Computed values

## HCoOCl (11-20) [P63mc], 4.9 Å slab
DFT-HSE06 results
electron affinity: 4.26 eV

## IrPt (100) [P4/nmm], 8.2 Å slab
DFT-HSE06 results
density of states within about 0.2 eV of the Fermi level: 0.997 states/eV per atom

## InSbO2 [R-3m]
HSEsol results
remark: doubtful
density of states within about 0.4 eV of the Fermi level: 0.138 states/eV per atom

## bct elemental tin (101) [I4/mmm], 10.3 Å slab
DFT (LDA) results
remark: doubtful: it includes the strain energy of another functional's geometry
surface energy: 0.53 J/m²
experimental value: Sn (I41/amd): mean surface energy = 0.685 J/m² (at the melting point)

## Ga3N2P (010) [Cmc21], 8.8 Å slab
HISS results
remark: doubtful: it includes the strain energy of another functional's geometry
surface energy: 1.24 J/m²

## Mn3B4 (100) [Immm], 7.3 Å slab
DFT-r2SCAN results
density of states within about 0.2 eV of the Fermi level: 0.338 states/eV per atom
spin polarisation near the Fermi level: -18.73 %
largest spin moment on one atom: 3.709 μB

## Ni6AlCu [C2/m]
HISS results
magnetic moment: 0.47 μB per atom

## BaMgGe (110) [P213], 15.3 Å slab
HSE12s results
theoretical band gap: 0.41 eV

## Na2Li2SrP2 (11-20) [R-3m], 6.6 Å slab
HSE12s results
theoretical band gap: 1.21 eV

## TiNb [I4/mmm], neutral antisite Ti on the Nb sublattice (TiNb) (site 2 of 2), 32-atom supercell, Ti-rich conditions
DFT-HSE06 results
remark: doubtful: it includes the strain energy of another functional's geometry
formation energy: 0.02 eV

## Mo2PtSe6 [C2/m]
rev-vdW-DF2 results
theoretical band gap: 0.00 eV

## seligmannite CuPbAsS3, neutral As vacancy (VAs) (site 2 of 2), pure-element reservoirs, 24-atom supercell
DFT-r2SCAN results
formation energy: 2.61 eV